Compound	Space group	System	Theory	Result
Ca$_{2}$SrP$_{2}$O$_{8}$	R$\bar{3}$m	uniaxially strained by +2.4% along [0001]	PBEsol+D3(BJ)	energy difference ΔE with respect to the unstrained lattice 4.227 meV atom⁻¹; uniaxial stress (+ tensile, − compressive) 4.836 GPa
sodium bismuth titanate	R3	uniaxially strained by +1.6% along [0001]	DFT (PBEsol)	energy difference ΔE with respect to the unstrained lattice 1.436 meV atom⁻¹; uniaxial stress (+ tensile, − compressive) 2.419 GPa
ordered Sc$_{0.8}$In$_{0.2}$N	C2/m	uniaxially strained by -2% along [100]	DFT (PBEsol)	energy difference ΔE with respect to the unstrained lattice 5.374 meV atom⁻¹; uniaxial stress (+ tensile, − compressive) -7.364 GPa
monoclinic sodium carbonate	-	under biaxial strain of +1.5% in the (001) plane, other dimensions fixed	DFT (PBEsol)	energy difference ΔE with respect to the unstrained lattice 2.249 meV atom⁻¹; average of the two in-plane principal stresses (tension taken as positive) 2.013 GPa
ordered Mg$_{0.5}$Zn$_{0.5}$O	R$\bar{3}$m	(0001) biaxial strain, ε = -2.4%	DFT (PBE)	energy difference ΔE with respect to the unstrained lattice 13.13 meV atom⁻¹; average of the two in-plane principal stresses (tension taken as positive) -8.920 GPa
MgZn$_{2}$O$_{3}$	Cm	(001) biaxial strain, ε = -0.8%	rigid-ion Morse (force field)	energy difference ΔE with respect to the unstrained lattice 0.811 meV atom⁻¹; average of the two in-plane principal stresses (tension taken as positive) -1.408 GPa
SrPbSn2O6	I-42m	+1% uniaxial strain along [001]	MACE-MPA-0 (machine-learned potential)	energy difference ΔE with respect to the unstrained lattice 0.794 meV atom⁻¹; uniaxial stress (+ tensile, − compressive) 1.822 GPa
kagome iron germanide	-	+1.2% shear, axes [0001] and [1$\bar{1}$00]	CHGNet 0.3.0 (machine-learned potential)	energy difference ΔE with respect to the unstrained lattice 0.033 meV atom⁻¹; stress in shear 0.022 GPa
bismuth monotelluride	Fm$\bar{3}$m	(110) biaxial strain, ε = +0.5%	GFN1-xTB (tight binding)	energy difference ΔE with respect to the unstrained lattice 0.297 meV atom⁻¹; average of the two in-plane principal stresses (tension taken as positive) 0.320 GPa
aluminum fluoride	Pm$\bar{3}$m	(111) biaxial strain, ε = +1.5%	DFT (PBEsol)	energy difference ΔE with respect to the unstrained lattice 2.830 meV atom⁻¹; average of the two in-plane principal stresses (tension taken as positive) 3.017 GPa
Nb$_{4}$V$_{2}$C$_{3}$N$_{3}$	P3m1	under biaxial strain of +3% in the (11$\bar{2}$0) plane, other dimensions fixed	PET-OMat-S (machine-learned potential)	energy difference ΔE with respect to the unstrained lattice 30.35 meV atom⁻¹; average of the two in-plane principal stresses (tension taken as positive) 12.92 GPa
Rb$_{2}$Se$_{3}$	Cmc2$_{1}$	uniaxial [010] strain of -2.25%, laterally clamped	DFT (PBEsol)	energy difference ΔE with respect to the unstrained lattice 1.594 meV atom⁻¹; uniaxial stress (+ tensile, − compressive) -0.684 GPa